DFT results

formula, symmetry, system, theory, result
Hf6FeSb2, P-62m, -, DFT (PBEsol), volume 20 Å³ per atom
In4Ga3P6As, "Cm, no. 8", "Pb substitutional on In (site 3 of 4), 25% Pb doping", DFT-LDA, theoretical widest gap near the Fermi level 0.250 eV; theoretical gap between filled and empty levels 0.000 eV